{"compound": "ordered Ti2In0.5Al0.5N", "space_group": "#164", "system": "pair: Al In", "method": "PET-MAD, in a cluster expansion on structures that the potential relaxed and DFT didn't", "share of antisites at 1000 K by a learned potential's cluster expansion [%]": 50, "ordering energy by a learned potential's cluster expansion [meV per atom]": -6}